First-principles data

PtAl₆Si₂ [P6̄2m, No. 189] by rVV10 => volume 16.7 Å^3/atom
Al2PSb [P3m1] by SCAN => volume 24.6 Å^3/atom